formula; space group; system; functional; remark; result; experiment
Zn2SbI; P-6m2; on the lattice of Zn2AsI; PBE; -; "DOS at EF 0.308 states/eV per atom; ⟨vF⟩ 7.882 10⁵ m/s"; -
B1 zirconium carbide; -; -; r2SCAN; -; DOS at EF 0.135 states/eV per atom; -
V2CO; No. 166; -; WC; -; "DOS at EF 0.521 states/eV per atom; ⟨vF⟩ 4.199 10⁵ m/s"; -
SnFe4Ti2C; No. 123; at a pressure of 5 GPa; PBEsol; -; DOS at EF 0.193 states/eV per atom; -
ordered FeGe0.25Si0.75; No. 146; under biaxial strain of +3% in the (0001) plane; r2SCAN; -; "DOS at EF 0.766 states/eV per atom; spin polarization near EF -48.68 %; largest local spin magnetic moment μ_spin 1.547 μ_B"; -
RuZrPbSrO6; No. 82; -; PBEsol; -; "DOS at EF 0.286 states/eV per atom; spin polarization near EF -99.92 %; largest local spin magnetic moment μ_spin 1.371 μ_B"; -
VSiC2; No. 186; -; PBEsol; -; "DOS at EF 0.526 states/eV per atom; arithmetic mean of the Voigt and Reuss shear moduli 99.51 GPa; Young's modulus E in the Hill approximation 258.0 GPa; elastic stiffness constant C11 390.0 GPa; elastic stiffness constant C12 134.0 GPa; elastic stiffness constant C13 124.5 GPa"; -
ScZr3; No. 221; with the lattice vectors of CeZr3; PBE; doubtful; DOS at EF 1.763 states/eV per atom; -
TaSnC2; P-4m2; -; PBEsol; -; "DOS at EF 0.413 states/eV per atom; ⟨vF⟩ 5.182 10⁵ m/s"; -
rock-salt titanium nitride; -; -; r2SCAN; -; "DOS at EF 0.414 states/eV per atom; ⟨vF⟩ 7.285 10⁵ m/s; arithmetic mean of the Voigt and Reuss shear moduli 204.4 GPa; Young's modulus E in the Hill approximation 499.0 GPa; elastic stiffness constant C11 622.8 GPa; elastic stiffness constant C12 134.7 GPa"; shear modulus = 173 GPa (Brillouin scattering), Young's modulus = 345 GPa, C11 = 625 GPa (cubic), C12 = 171 GPa (cubic)
IrSe2 (iridium diselenide); No. 164; (0001) in-plane biaxial strain of +2.4%, no out-of-plane cell relaxation; SCAN; -; "DOS at EF 0.623 states/eV per atom; ⟨vF⟩ 4.092 10⁵ m/s"; -
Pb2BiVO6; P4/mmm; at 6 GPa; rev-vdW-DF2; "not the ground state; doubtful"; DOS at EF 0.174 states/eV per atom; -
cubic Laves phase Au2Na; -; (001) in-plane biaxial strain of -1.5%, no out-of-plane cell relaxation; PBEsol; -; "DOS at EF 0.232 states/eV per atom; average in-plane normal stress (+ tensile, − compressive) -2.965 GPa"; -
gamma′-tetranickel nitride; -; -; LDA; -; "DOS at EF 1.569 states/eV per atom; spin polarization near EF -41.91 %; largest local spin magnetic moment μ_spin 0.631 μ_B"; -
PtCo3GeSi3; Pm; +1.2% biaxial strain in the (001) plane; PBE; -; "DOS at EF 0.364 states/eV per atom; elastic strain energy 3.471 meV/atom; average in-plane normal stress (+ tensile, − compressive) 3.422 GPa"; -
MoVSe4; No. 187; at a pressure of 6 GPa; PBE; -; "DOS at EF 0.263 states/eV per atom; spin polarization near EF -45.39 %; largest local spin magnetic moment μ_spin 0.990 μ_B"; -